{"compound": "low-density a-InGaZnO4 (ρ = 4.75 g/cm³)", "system": "In atom (neighbours O at 2.04, 2.09, 2.09 and 2.52 Å; H at 1.75 Å; nearest metal Zn at 3.05 Å; 1.75 Å from the defect) at an O vacancy holding two H (charge 0; as two H on metals; the missing O was bonded to 1 In, 1 Ga and 1 Zn; nearest metals Ga at 2.0 Å, Zn at 2.2 Å, In at 2.2 Å, Ga at 3.0 Å and Zn at 3.7 Å)", "method": "HSE06 on r2SCAN geometries", "remark": "such values missed their lab check, which had only other elements; a learned potential made the glass", "¹¹⁵In NQCC (C_Q) [MHz]": -299, "quadrupolar asymmetry parameter ηQ": 0.60}